{"compound": "Ba3ZrNb4O15", "space_group": "P4bm", "method": "r²SCAN", "formation energy [eV/atom]": -3.2}
{"compound": "Ni(IO3)2 (nickel(II) iodate)", "space_group": "P21", "method": "r²SCAN", "formation energy [eV/atom]": -0.5, "experiment": "Ni(IO3)2 (phase not stated): formation enthalpy = -521 kJ/mol (298 K)"}
{"compound": "Co4Ga3Ge", "space_group": "P4/mmm", "method": "r²SCAN", "formation energy [eV/atom]": -0.1}
{"compound": "Ba2CuO2F2", "space_group": "I4/mmm", "method": "r²SCAN+U", "formation energy [eV/atom]": -2.8}
{"compound": "MgHgS2", "space_group": "Cm", "method": "r²SCAN", "formation energy [eV/atom]": -0.9}
{"compound": "Ta5Ru6Pd", "space_group": "Immm", "method": "r²SCAN", "formation energy [eV/atom]": -0.4}
{"compound": "Tl2ScNpSe4", "space_group": "P2/m", "method": "r²SCAN+rVV10", "formation energy [eV/atom]": -1.4}
{"compound": "YMg4Ru", "space_group": "Cmmm", "method": "r²SCAN", "formation energy [eV/atom]": -0.1}